Simulation summary

r2SCAN meta-GGA predicts that CoPtP in P4/nmm has a compression modulus of 212 GPa.
r2SCAN+U predicts that V<sub>4</sub>O<sub>9</sub> in C2/m has a compression modulus of 77 GPa.
r2SCAN meta-GGA predicts that Zr<sub>9</sub>Be<sub>8</sub>PbSi<sub>8</sub>Bi in P3m1 has an area-averaged γ of the equilibrium crystal shape (ECS) of 0.77 J/m^2, a percentage area of the main crystallographic form in the equilibrium habit of 75 %, an ECS flatness of 6.04 and an elongation ratio of the Wulff shape of 1.
r2SCAN meta-GGA predicts that the (0 0 1) RhSiTe surface in Pbca (remark: on (001), with the saddle 0.04 eV below the gas) has a DFT-r2SCAN reaction barrier for H<sub>2</sub> dissociation starting from the free molecule and clean surface of 0 eV.